## ZrNbAl2 (space group Pnma)
r2SCAN meta-GGA results
ε$_2$^inter(0.5 eV): 60
ε$_2$^inter(0.75 eV): 45
ε$_2$^inter(1 eV): 33
ε$_2$^inter(1.25 eV): 30
ε$_2$^inter(1.5 eV): 28
ε$_2$^inter(2 eV): 20

## rhombohedral BaRh$_2$Zn (space group R3m, No. 160)
r2SCAN meta-GGA results
ε$_2$^inter(3 eV): 14
ε$_2$^inter(5 eV): 3.3

## tetragonal Ba$_4$RhO$_6$ (space group I4/mmm, No. 139)
r2SCAN meta-GGA results
ε$_2$^inter(3 eV): 1.8
ε$_2$^inter(5 eV): 3.9

## rhombohedral BaSrPtGa (space group R3m, No. 160)
r2SCAN+rVV10 results
ε$_2$^inter(0.5 eV): 52
ε$_2$^inter(0.75 eV): 30
ε$_2$^inter(1 eV): 24
ε$_2$^inter(1.25 eV): 21
ε$_2$^inter(1.5 eV): 13
ε$_2$^inter(2 eV): 6.8

## cubic W$_2$Co$_{21}$B$_6$ (space group Fm$\bar{3}$m, No. 225)
r2SCAN meta-GGA results
ε$_2$^inter(0.5 eV): 72
ε$_2$^inter(0.75 eV): 55
ε$_2$^inter(1 eV): 51
ε$_2$^inter(1.25 eV): 42
ε$_2$^inter(1.5 eV): 35
ε$_2$^inter(2 eV): 27

## tetragonal MgPd$_{15}$Cu$_4$ (space group P4/mmm, No. 123)
r2SCAN meta-GGA results
ε$_2$^inter(3 eV): 9.6
ε$_2$^inter(5 eV): 5.4

## Mg8Au2Ga (space group Immm)
r2SCAN meta-GGA results
ε$_2$^inter(0.5 eV): 87
ε$_2$^inter(0.75 eV): 48
ε$_2$^inter(1 eV): 27
ε$_2$^inter(1.25 eV): 20
ε$_2$^inter(1.5 eV): 25
ε$_2$^inter(2 eV): 30

## hexagonal TaNb$_2$AlB$_8$ (space group P6/mmm, No. 191)
r2SCAN meta-GGA results
ε$_2$^inter(0.5 eV): 64
ε$_2$^inter(0.75 eV): 52
ε$_2$^inter(1 eV): 37
ε$_2$^inter(1.25 eV): 33
ε$_2$^inter(1.5 eV): 28
ε$_2$^inter(2 eV): 21

## tetragonal Fe$_2$NiAl$_4$ (space group I4/mmm, No. 139)
r2SCAN meta-GGA results
ε$_2$^inter(0.5 eV): 35
ε$_2$^inter(0.75 eV): 42
ε$_2$^inter(1 eV): 51
ε$_2$^inter(1.25 eV): 53
ε$_2$^inter(1.5 eV): 37
ε$_2$^inter(2 eV): 20

## orthorhombic ThGe$_2$ (space group Cmmm, No. 65)
r2SCAN meta-GGA results
ε$_2$^inter(3 eV): 17
ε$_2$^inter(5 eV): 10

## monoclinic Na$_5$CeO$_4$ (space group C2/m, No. 12)
r2SCAN+U results
ε$_2$^inter(3 eV): 0.23
ε$_2$^inter(5 eV): 3.5

## tetragonal La$_2$MgAu$_3$Al$_4$ (space group P$\bar{4}$m2, No. 115)
r2SCAN meta-GGA results
ε$_2$^inter(3 eV): 10
ε$_2$^inter(5 eV): 8.6

## tetragonal HfZrTa$_2$Sn$_2$ (space group I4mm, No. 107)
r2SCAN meta-GGA results
ε$_2$^inter(0.5 eV): 44
ε$_2$^inter(0.75 eV): 40
ε$_2$^inter(1 eV): 32
ε$_2$^inter(1.25 eV): 26
ε$_2$^inter(1.5 eV): 24
ε$_2$^inter(2 eV): 20

## monoclinic CuGa$_2$Al (space group P2$_1$/m, No. 11)
r2SCAN meta-GGA results
ε$_2$^inter(0.5 eV): 37
ε$_2$^inter(0.75 eV): 34
ε$_2$^inter(1 eV): 28
ε$_2$^inter(1.25 eV): 36
ε$_2$^inter(1.5 eV): 45
ε$_2$^inter(2 eV): 46

## cubic La$_{12}$Ni$_6$Ga (space group Im$\bar{3}$, No. 204)
r2SCAN meta-GGA results
ε$_2$^inter(3 eV): 12
ε$_2$^inter(5 eV): 5.6

## tetragonal Y$_3$NbPt$_{12}$ (space group P4/mmm, No. 123)
r2SCAN meta-GGA results
ε$_2$^inter(3 eV): 23
ε$_2$^inter(5 eV): 10

## hexagonal SrRh$_3$Al$_2$ (space group P6/mmm, No. 191)
r2SCAN meta-GGA results
ε$_2$^inter(0.5 eV): 36
ε$_2$^inter(0.75 eV): 40
ε$_2$^inter(1 eV): 50
ε$_2$^inter(1.25 eV): 29
ε$_2$^inter(1.5 eV): 20
ε$_2$^inter(2 eV): 10

## orthorhombic Sr$_2$MgIr$_2$ (space group Immm, No. 71)
r2SCAN meta-GGA results
ε$_2$^inter(0.5 eV): 33
ε$_2$^inter(0.75 eV): 18
ε$_2$^inter(1 eV): 13
ε$_2$^inter(1.25 eV): 14
ε$_2$^inter(1.5 eV): 14
ε$_2$^inter(2 eV): 13

## tetragonal YHfSn (space group P4/nmm, No. 129)
r2SCAN meta-GGA results
ε$_2$^inter(0.5 eV): 38
ε$_2$^inter(0.75 eV): 30
ε$_2$^inter(1 eV): 18
ε$_2$^inter(1.25 eV): 13
ε$_2$^inter(1.5 eV): 18
ε$_2$^inter(2 eV): 18

## Na2Sn3Te6 (space group C2/m)
r2SCAN+rVV10 results
ε$_2$^inter(0.5 eV): 0.41
ε$_2$^inter(0.75 eV): 0.48
ε$_2$^inter(1 eV): 1.6
ε$_2$^inter(1.25 eV): 2.5
ε$_2$^inter(1.5 eV): 3.9
ε$_2$^inter(2 eV): 6.5

## monoclinic Mg$_4$Ag$_3$Ga$_2$ (space group C2/m, No. 12)
r2SCAN meta-GGA results
ε$_2$^inter(0.5 eV): 108
ε$_2$^inter(0.75 eV): 82
ε$_2$^inter(1 eV): 62
ε$_2$^inter(1.25 eV): 41
ε$_2$^inter(1.5 eV): 31
ε$_2$^inter(2 eV): 21

## orthorhombic Nb$_5$In (space group Cmmm, No. 65)
r2SCAN meta-GGA results
ε$_2$^inter(3 eV): 19
ε$_2$^inter(5 eV): 13

## monoclinic Co$_3$PtSe$_8$ (space group C2/m, No. 12)
r2SCAN+rVV10 results
ε$_2$^inter(0.5 eV): 30
ε$_2$^inter(0.75 eV): 25
ε$_2$^inter(1 eV): 25
ε$_2$^inter(1.25 eV): 21
ε$_2$^inter(1.5 eV): 19
ε$_2$^inter(2 eV): 16

## SrAu2Al2 (space group P4/nmm)
r2SCAN meta-GGA results
ε$_2$^inter(0.5 eV): 100
ε$_2$^inter(0.75 eV): 64
ε$_2$^inter(1 eV): 38
ε$_2$^inter(1.25 eV): 28
ε$_2$^inter(1.5 eV): 21
ε$_2$^inter(2 eV): 15

## Y6InAl5 (space group Immm)
r2SCAN meta-GGA results
ε$_2$^inter(0.5 eV): 4.1
ε$_2$^inter(0.75 eV): 9.9
ε$_2$^inter(1 eV): 15
ε$_2$^inter(1.25 eV): 34
ε$_2$^inter(1.5 eV): 42
ε$_2$^inter(2 eV): 30

## YMgAl4 (space group P-3m1)
r2SCAN meta-GGA results
ε$_2$^inter(0.5 eV): 93
ε$_2$^inter(0.75 eV): 92
ε$_2$^inter(1 eV): 66
ε$_2$^inter(1.25 eV): 47
ε$_2$^inter(1.5 eV): 40
ε$_2$^inter(2 eV): 32

## Ti2Pd2Au3 (space group C2/m)
r2SCAN meta-GGA results
ε$_2$^inter(0.5 eV): 34
ε$_2$^inter(0.75 eV): 28
ε$_2$^inter(1 eV): 31
ε$_2$^inter(1.25 eV): 29
ε$_2$^inter(1.5 eV): 28
ε$_2$^inter(2 eV): 26

## tetragonal Y$_2$IrPt$_3$Ga$_4$ (space group P$\bar{4}$m2, No. 115)
r2SCAN meta-GGA results
ε$_2$^inter(0.5 eV): 63
ε$_2$^inter(0.75 eV): 50
ε$_2$^inter(1 eV): 36
ε$_2$^inter(1.25 eV): 25
ε$_2$^inter(1.5 eV): 19
ε$_2$^inter(2 eV): 14

## orthorhombic SrMgCuZn$_2$ (space group Imm2, No. 44)
r2SCAN meta-GGA results
ε$_2$^inter(3 eV): 5.6
ε$_2$^inter(5 eV): 2.8

## CoNi9Ga2 (space group P4/mmm)
r2SCAN meta-GGA results
ε$_2$^inter(3 eV): 11
ε$_2$^inter(5 eV): 6.0

## orthorhombic Mg$_4$Ru$_5$P$_2$ (space group Pbam, No. 55)
r2SCAN meta-GGA results
ε$_2$^inter(0.5 eV): 27
ε$_2$^inter(0.75 eV): 22
ε$_2$^inter(1 eV): 23
ε$_2$^inter(1.25 eV): 22
ε$_2$^inter(1.5 eV): 17
ε$_2$^inter(2 eV): 14

## orthorhombic Hf$_2$PdPt (space group Amm2, No. 38)
r2SCAN meta-GGA results
ε$_2$^inter(0.5 eV): 46
ε$_2$^inter(0.75 eV): 52
ε$_2$^inter(1 eV): 43
ε$_2$^inter(1.25 eV): 32
ε$_2$^inter(1.5 eV): 28
ε$_2$^inter(2 eV): 18